Calculated properties

Q: What does DFT-r2SCAN give for Nb6MoRh intermetallic (space group Pm-3, cubic)?
A: The intensity reflection coefficient at 450 nm is 64 %, the intensity reflection coefficient at 550 nm is 67 %, the intensity reflection coefficient at 633 nm is 68 % and the intensity reflection coefficient at 650 nm is 68 %.

Task: estimate the DFT-r2SCAN result for ScRu2Bi intermetallic (space group Fm-3m, cubic).
Answer: intensity reflection coefficient at 450 nm 53 %, intensity reflection coefficient at 550 nm 54 %, intensity reflection coefficient at 633 nm 56 % and intensity reflection coefficient at 650 nm 56 %

Q: What does DFT-r2SCAN give for La6RhZn5 intermetallic (space group Immm, orthorhombic)?
A: The intensity reflection coefficient at 450 nm is 60 %, the intensity reflection coefficient at 550 nm is 58 %, the intensity reflection coefficient at 633 nm is 57 % and the intensity reflection coefficient at 650 nm is 56 %.

Task: estimate the DFT-r2SCAN result for kotulskite (PdTe) (space group P6_3/mmc, hexagonal).
Answer: intensity reflection coefficient at 450 nm 62 %, intensity reflection coefficient at 550 nm 79 %, intensity reflection coefficient at 633 nm 76 % and intensity reflection coefficient at 650 nm 75 %

Task: estimate the DFT-r2SCAN result for Y2Pd6Sn intermetallic (space group P-3m1, trigonal).
Answer: intensity reflection coefficient at 450 nm 51 %, intensity reflection coefficient at 550 nm 57 %, intensity reflection coefficient at 633 nm 55 % and intensity reflection coefficient at 650 nm 56 %

Task: estimate the DFT-r2SCAN result for Y4NiAg3 intermetallic (space group P4/mmm, tetragonal).
Answer: intensity reflection coefficient at 450 nm 37 %, intensity reflection coefficient at 550 nm 40 %, intensity reflection coefficient at 633 nm 49 % and intensity reflection coefficient at 650 nm 50 %

Q: What does DFT-r2SCAN give for MgAu2Bi intermetallic (space group P4/mmm, tetragonal)?
A: The intensity reflection coefficient at 450 nm is 65 %, the intensity reflection coefficient at 550 nm is 65 %, the intensity reflection coefficient at 633 nm is 69 % and the intensity reflection coefficient at 650 nm is 69 %.

Q: What does DFT-r2SCAN give for W5Cr intermetallic (space group Cmmm, orthorhombic)?
A: The intensity reflection coefficient at 450 nm is 56 %, the intensity reflection coefficient at 550 nm is 55 %, the intensity reflection coefficient at 633 nm is 55 % and the intensity reflection coefficient at 650 nm is 55 %.

Task: estimate the DFT-r2SCAN result for SrPd3Tl2 intermetallic (space group P6/mmm, hexagonal).
Answer: intensity reflection coefficient at 450 nm 53 %, intensity reflection coefficient at 550 nm 63 %, intensity reflection coefficient at 633 nm 59 % and intensity reflection coefficient at 650 nm 60 %

Q: What does r2SCAN+rVV10 give for La4BiAs2P (space group P2/m, monoclinic)?
A: The intensity reflection coefficient at 450 nm is 37 %, the intensity reflection coefficient at 550 nm is 30 %, the intensity reflection coefficient at 633 nm is 33 % and the intensity reflection coefficient at 650 nm is 34 %.

Q: What does DFT-r2SCAN give for BaAu2AlGe (space group P4/nmm)?
A: The intensity reflection coefficient at 450 nm is 50 %, the intensity reflection coefficient at 550 nm is 55 %, the intensity reflection coefficient at 633 nm is 53 % and the intensity reflection coefficient at 650 nm is 52 %.

Task: estimate the DFT-r2SCAN result for Sm5Si3C (space group P6_3/mcm, hexagonal).
Answer: intensity reflection coefficient at 450 nm 44 %, intensity reflection coefficient at 550 nm 45 %, intensity reflection coefficient at 633 nm 44 % and intensity reflection coefficient at 650 nm 43 %